Calculations on rhombohedral NaBe$_4$As$_3$ [#166] with PET-MAD-S 1.6 (machine-learned potential) yield a volume of 16 Å³/atom. Calculations on rhombohedral Ti$_3$Al$_2$ [#166] with SCAN+rVV10 yield a density of states within about 0.2 eV of the Fermi level of 0.535 states/eV per atom, a spin polarisation near the Fermi level of -22.24 % and a largest spin moment on one atom of 0.810 μB.